First-principles data

Ti2Ru7 (No. 69), cell parameters taken from Ti2Co7 by r2SCAN -> mean distance to the nearest neighbour 2.348 Å, mean distance from the Ru site to its first shell of neighbours 2.568 Å
full-Heusler MnCo2Si, +1.6% biaxial strain in (001), no Poisson relaxation by PBEsol -> mean distance to the nearest neighbour 2.433 Å, shortest distance from Si to its first shell of neighbours 2.433 Å, longest distance from Si to its first shell of neighbours 2.433 Å